We ran r2SCAN on Ni incorporated on the Rh sublattice (Ni_Rh) in rhodium monosilicide (space group Pnma) and found that its partial charge on nickel from Bader analysis is -0.23 e, its local magnetic moment on Ni is 0 μ_B, its Ω_rel is -2.9 Å^3, its d_min(Ni-Si) is 2.36 Å and its d_min(Ni-Rh) is 2.77 Å.
We ran RPBE//rev-vdW-DF2 on SiHCH3* dissociation to CH3* + SiH* on Mo5Si3(110)-Si and found that its reaction barrier measured from the adsorbed reactant is 1.61 eV.
When rocksalt-structured ZnO with substitutional Zr (2.08% of cation sites) and charge-compensating cation vacancies (2.08% of cation sites) (σ = 0, single SQS configuration, Zn46ZrO48) is calculated with r2SCAN (remark: not checked against measurements), the a-axis length is 4.275 Å.
We ran RPBE at r2SCAN's lattice on a Si–Zr defect pair (Si_Hf–Zr_Hf) in baddeleyite-type hafnium dioxide (charge -1, C1 symmetry, local vibrational mode: the highest of 2, mainly a stretch of O-Si) (remark: its lab check passed, but had no case like this) and found that its harmonic wavenumber ν̃ is 838 cm-1.
We ran HSE06 on r2SCAN geometries on Zn2SnO4 (P4122) doped with 1.5×10^21 cm^-3 Mo on Zn sites (6.25% substitution) (dopants: neutral and periodic, site neighbors: 6 O, lattice: undoped r2SCAN, SOC: off) (remark: not checked against measurements) and found that its relative band velocity at E_F (doped/undoped, with the dopant-array band-folding correction) is 0.99, its spectral weight of the band crossing E_F after unfolding is 97 %, its Mo band character at E_F is 1.7 % and its contribution of the replaced host atom to the band at the Fermi surface before doping is 1.1 %.
We ran transition-state theory on ωB97M-V//r2SCAN+rVV10 on the ligand transfer Cl* + Hacac → acac* + HCl, which hands acac to a top Ga atom (originally bonded to 3 N and 2 Cl) on GaN(0001), with three Cl for every four top Ga atoms (1.05 nm² cell) (remark: r2SCAN+rVV10 missed its lab check on barriers; a higher saddle may lie on the way; other bonds change too; the polar slab has an unscreened field) and found that its log10 k_ads→TS (s⁻¹) at 150 °C, adsorbed state as reactant is 4.6, its log10 k_ads→TS (s⁻¹) at 250 °C, adsorbed state as reactant is 6.1 and its log10 k_ads→TS (s⁻¹) at 350 °C, adsorbed state as reactant is 7.0.
When a regular C-O bond near the SiO2/4H-SiC(1-100) interface (0.4 Å into the amorphous SiO2 from interface 1, total charge 0, reaction: C-O + H2O → C-OH + H-O) is calculated with r2SCAN + transition-state theory with a kT/h prefactor (remark: one path at one site in one model; may include a change elsewhere in the stack; the products have a lower arrangement; not checked against measurements), the log10 k_−1 (k_−1 in s⁻¹, reverse step, ZPE-corrected) at 125 °C is -3.2 and the log10 k_−1 (k_−1 in s⁻¹, reverse step, ZPE-corrected) at 400 °C is 3.6.
When a Be–Si defect pair (Be_Al–Si_Al) in 2H-aluminium nitride (charge 0, C1 symmetry, atom: the defect's Be, with 4 N as neighbours) is calculated with r2SCAN, the single-atom spring constant k_max along the stiffest direction with all other atoms clamped is 10.8 eV/Å², the intermediate principal value of the onsite force-constant tensor Φ_ii (all other atoms clamped) is 10.4 eV/Å² and the smallest eigenvalue of the on-site force-constant matrix with all other atoms held fixed is 6.74 eV/Å².
When the nearest metal to an H on metal at an O vacancy holding one H (charge -1; with two electrons trapped on metals) in amorphous indium gallium zinc oxide with an atomic ratio of In:Ga:Zn = 3:1:2 is calculated with HSE06 ΔSCF on r2SCAN geometries (remark: not checked against measurements; a learned potential made the glass; most sites may ionize in a larger cell; some sites aren't minima in HSE06; some sites include a lasting rearrangement of the glass; most sites are probably less stable than at charge +1), the 1σ scatter in ΔE_B(In 3d) over 7 sites where the atom is In is 0.16 eV.
We ran r2SCAN+rVV10 on a single Au adatom on Ir(111) under 3% of biaxial compression (remark: this method missed its lab check on metal adatoms) and found that its E_b of the adatom relative to the free atom (negative = bound) is -3.307 eV.
We ran r2SCAN ΔSCF on r2SCAN+rVV10 geometries on an O atom (in HIOSb; bonded to H and Sb; accepting an H bond from O, donating an H bond to O) of the adsorbed product of the step O-SbI2* + H2O → O-SbI(OH)* + HI (earlier: SbI3 binds at O-H and loses I as HI) on α-cristobalite SiO2(101) with 4.9 single silanols per nm² (coverage 0.61 per nm²) (remark: its lab check passed, but had no case like this; the product may have lower forms; less sure, as electrons probably drifted into a level that the hole pulls down) and found that its E_B(O 1s) (adsorbate-free surface E_vac = 0, calibrated to one experimental line) is 537.70 eV, its O 1s relative binding energy (substrate line set to zero) is -0.28 eV and its core-hole screening contribution to the O 1s BE shift relative to the substrate signal is -0.50 eV.
When an In atom (bonded to 5 O; 3.50 Å from the defect) at an O vacancy holding two H (charge +2; as one H on metal and a hydroxyl; the missing O was bonded to 2 In and 1 Ga; nearest metals Ga at 1.9 Å, In at 2.3 Å, In at 2.4 Å, In at 3.4 Å and Ga at 3.5 Å) in amorphous indium-gallium oxide (1:2 In:Ga) is calculated with HSE06 on r2SCAN geometries (remark: such values missed their lab check, which had only other elements; a learned potential made the glass; includes a lasting rearrangement of the glass), the quadrupole coupling constant C_Q of ¹¹⁵In is 72 MHz.
When adsorbed Ti(CH2)(CH3) splitting into adsorbed Ti(CH3) and CH2 on the C54-TiSi2(131) slab (Si/Ti-terminated, axes a < b < c) is calculated with harmonic transition-state theory on rev-vdW-DF2 (remark: this method missed its lab check on barriers; the saddle has no imaginary mode on a rigid slab), the decadic logarithm of the forward rate coefficient in s⁻¹ at 200 °C is 5.8, the decadic logarithm of the forward rate coefficient in s⁻¹ at 300 °C is 6.8, the decadic logarithm of the forward rate coefficient in s⁻¹ at 400 °C is 7.6 and the log10 of the site-normalized backward rate constant in s⁻¹ at unit coverages, 300 °C is 10.6.
We ran HSE06 on r2SCAN geometries on an In atom (bonded to 4 O; 3.70 Å from the defect) at an O vacancy holding one H (charge -1; as H on metal; the missing O was bonded to 2 Ga and 1 Zn; nearest metals Ga at 1.5 Å, Ga at 1.7 Å, Zn at 2.3 Å, Ga at 3.2 Å and Ga at 3.3 Å) in amorphous In-Ga-Zn oxide (In:Ga:Zn = 1:3:2) (remark: such values missed their lab check, which had only other elements; a learned potential made the glass; metals trap two of the electrons, and in HSE06 such forms are almost never as stable as charge +1) and found that its quadrupole coupling constant C_Q of ¹¹⁵In is -171 MHz.
We ran r2SCAN on r2SCAN+rVV10 geometries on a C atom (in C11H10Co2O5; bonded to O and 2 Co) of the adsorbed product of the step CCTBA → CO* + C11H10Co2O5* (CCTBA dissociates at its Co-C bond) on bare TiN(100) (coverage 0.86 per nm²) (remark: the product may have lower forms) and found that its Bader effective charge of carbon in the ground state is 0.70 e, its Bader charge on C in the core-hole state, including the charge of the hole is -0.02 e and its ΔN_Bader of the adsorbate (core-hole state minus ground state, overestimates charge transfer) is 0.86.
We ran r2SCAN molecular dynamics on one impact of a neutral 50 eV Ar atom on bare (100) face of Si with tilted dimers in p(2×2) periodicity (incident at 55° from the normal, on a line that passes 1.52 Å from Si 0.7 Å below the top and 1.34 Å from Si 1.4 Å below the top, slab at 0 K, depths below the host's highest atom, negative above it) (remark: one trajectory, not a mean) and found that its projectile nearest-neighbour distance after 26 fs is 2.38 Å, its projectile nearest-neighbour distance after 30.2 fs is 1.95 Å, its projectile nearest-neighbour distance after 48.4 fs is 1.61 Å, its projectile nearest-neighbour distance after 51.8 fs is 1.42 Å, its projectile nearest-neighbour distance after 98.7 fs is 2.74 Å and its projectile nearest-neighbour distance after 179.8 fs is 3.20 Å.
We ran DD-PBE0 on r2SCAN geometries on an extra Ag atom in borosilicate glass with four B to 15 Si (charge q = -1, E_F − E_VBM = E_g/2, mean of the per-cell minimum-energy sites) (remark: not checked against measurements; the glass is a bond-switching model) and found that its solution energy relative to an isolated Ag atom is 3.38 eV.
We ran LAK on r2SCAN geometries on an In atom (bonded to 5 O at 2.06 to 2.22 Å) in amorphous indium gallium zinc oxide with an atomic ratio of In:Ga:Zn = 3:2:1 (defect-free, melt-quenched sample 8) (remark: such values missed their lab check, which had only other elements; a learned potential made the glass) and found that its quadrupole coupling constant C_Q of ¹¹⁵In is -163 MHz.
We ran r2SCAN+rVV10 on the InP(110) surface carrying 1.4 adsorbed iodine atoms per nm², with no adsorbates beforehand (1.47 nm² surface cell) and found that its mean net atomic charge (Bader) before modification, surface In that gains 1 added I neighbours is 0.87 e, its Q_Bader (mean, after modification) of surface In bonded to 1 added I is 1.00 e, its d_bb(In–P), mean over intact back bonds, before modification, surface In bonded to 1 added I is 2.512 Å and its mean In–P back-bond length after modification, intact back bonds of surface In bonded to 1 added I is 2.581 Å.
When a N–O defect pair (N_C–O_C) in 4H-carborundum (hk configuration on the C sublattice, M = 1 μB (q = 0) and 0 μB (q = -1), metastable geometry in the -1 charge state) is calculated with r2SCAN + one-dimensional multiphonon theory with HSE06 coupling (remark: one charge is never the lowest (negative U); one charge would lose its carrier to a band; from an extrapolated curve; other routes probably dominate; such values missed their lab check badly, and real capture can be far faster), the hole capture cross-section σ_p at 300 K via direct multiphonon emission, defect charge q = -1 before capture is 5e-23 cm².
When the reaction BH3 → BH2* + H* (dissociative adsorption) on uncovered Rh(111) surface (0.99 nm² surface cell) is calculated with rev-vdW-DF2//r2SCAN+rVV10 (remark: r2SCAN+rVV10 missed its lab check on barriers; a higher saddle may lie on the way; a lower path may exist; its electronic state is in doubt; other bonds change too; r2SCAN+rVV10's magnetism here may be an artefact; the saddle covers only a later part of the step), the forward reaction barrier from the adsorbed state is 0.06 eV and the TS energy vs. separated reactants is -2.57 eV.
We ran RPBE at r2SCAN's lattice on Al incorporated on the In sublattice (Al_In) in bixbyite indium sesquioxide (space group Ia-3) (q = +1, point group C2) and found that its average distance between the defect Al atom and 6 neighboring O atoms is 1.986 Å.
When the aqueous species Ce(NO2)(H2O)7²⁺ (capped square antiprismatic, doublet, ligand bound by 2 O; ligand, in any protonation state: nitrite) is calculated with B3LYP-D4/C-PCM with 12 explicit outer waters, the average Ce–O(ligand) bond length is 2.767 Å, the average cerium–water bond length is 2.586 Å, the number of hydrogen bonds accepted from the solute by outer-shell water molecules is 12 and the number of hydrogen bonds donated to the solute by outer-shell water molecules is 5.
When an O atom (bonded to 1 In and 3 Zn; 3.03 Å from the defect) at interstitial H (charge -1; as H on metal; nearest metals Zn at 1.7 Å, Zn at 1.7 Å, Zn at 2.6 Å, In at 2.6 Å and In at 3.3 Å) in amorphous indium-zinc oxide (1:5 In:Zn) is calculated with HSE06 on r2SCAN geometries (remark: such values missed their lab check; a learned potential made the glass; usually not the lowest form at this charge), the C_Q (e²qQ/h) of ¹⁷O is 1.74 MHz.
We ran TASK on a single O vacancy in the near-interface region of an amorphous SiO2/(-201)-oriented β-Ga2O3 structure (3.1 Å from interface 2 in a-SiO2, coordinated by 2 Si) (remark: one site in one model; includes a wider rearrangement of the stack; its rebonding leaves an atom further out short of a bond; not converged with the cell's size; the same calculation in HSE06 missed its lab check) and found that its effective U for charge state +1 is -2.41 eV.
When an O atom (bonded to 2 Ga and 2 Zn; 3.65 Å from the defect) at an O vacancy with one H 3.9 Å away (charge -1; as H on metal; the missing O was bonded to 1 In, 2 Ga and 1 Zn; the metals nearest to the vacant site are Ga at 1.8 Å, In at 2.0 Å, In at 2.2 Å, Zn at 2.5 Å and In at 3.2 Å) in amorphous indium gallium zinc oxide with an atomic ratio of In:Ga:Zn = 1:2:1 is calculated with LAK on r2SCAN geometries (remark: such values missed their lab check; a learned potential made the glass; the structure isn't a minimum in HSE06; metals trap two of the electrons, and in HSE06 such forms are almost never as stable as charge +1; the sign means little, as η is near 1), the C_Q (e²qQ/h) of ¹⁷O is 3.58 MHz.
We ran LDA on Zn- and W-codoped o-Hf0.5Zr0.5O2 (Pca2₁), Zn at 6.25% and W at 6.25% of the cation sublattice (fully relaxed, one Hf14Zr14Zn2W2O64 SQS, uniform shift-across (SA) switching path through Pbcm, O passing through the cation planes) (remark: not checked against measurements) and found that its energy barrier for polarization reversal is 130.5 meV per formula unit, its energy difference between the reversed and initial states at fixed dopant positions is 2.1 meV per formula unit and its P_s = ΔP/2 along the c axis is 68.5 μC/cm2.
We ran r2SCAN with half a core hole on an O atom (neighbours Ga at 1.92 Å (which has 6 O), Ga at 2.04 Å (5 O), In at 2.12 Å (6 O), In at 2.28 Å (6 O)) in amorphous indium gallium zinc oxide with an atomic ratio of In:Ga:Zn = 1:4:1 (pristine, quenched model 8, 1 eV broadening, energies calibrated against the measured ZnO peak) (remark: not checked against measurements; a learned potential made the glass) and found that its O K-edge absorption cross section at the 1st of 2 peaks is 1.16 Mb and its peak absorption cross section at the oxygen K edge (2nd peak out of 2) is 1.29 Mb.
We ran ωB97M-V/SMD//B3LYP-D4 on the Ge-Ge bond oxidation of Ge(GeH3)3-GeH3 (germanium cluster model) by peracetic acid with HF in aqueous solution (3 additional explicit water molecules, 1 M preassociated etchant, single-step oxidation) (remark: this method missed its lab check; B3LYP-D4 and ωB97M-V disagree, so the saddle may be misplaced; probably too high, as this functional overestimates saddles with a long O-O bond; ωB97M-V's barriers for Ge and SiGe are far above those from measured etch rates) and found that its overall free-energy barrier ΔG‡ (25 °C, largest climb from the reactants or any earlier minimum) is 151.5 kJ/mol and its log₁₀(k_TST/s⁻¹) per bond (25 °C, [preassociated etchant] = 1 M) is -13.8.
We ran HSE06-D3(BJ)//r2SCAN+rVV10 on the reaction N-H* + PO(OMe)3 → N-PO(OMe)2* + MeOH (first ligand exchange) on (0001) face of β-Si3N4 bearing 6.0 NH2 and 6.0 NH per 100 Å² (1.50 nm² supercell) and found that its lowest unoccupied energy level of the product slab with respect to vacuum, without any gaseous by-product is -0.62 eV.
We ran transition-state theory on RPBE//r2SCAN+rVV10 on the reaction N2H4 → NH2* + NH2* (dissociative adsorption) on uncovered Re(0001) surface (1.05 nm² surface cell) (remark: r2SCAN+rVV10 missed its lab check on barriers) and found that its log10 k_ads→TS (k in s⁻¹) at 100 °C is 10.3, its log10 k_ads→TS (k in s⁻¹) at 200 °C is 10.9, its log10 k_ads→TS (k in s⁻¹) at 300 °C is 11.3 and its log10 k_ads→TS (k in s⁻¹) at 400 °C is 11.6.
When AlH(CH3)F(a) → AlHF(a) + CH3(a), RuAl(110), Al/Ru termination is calculated with RPBE//rev-vdW-DF2 (remark: only an estimate, as no saddle converged), the reaction barrier measured from the adsorbed reactant is 0.15 eV and the apparent activation energy relative to the gas-phase reactant is -1.93 eV.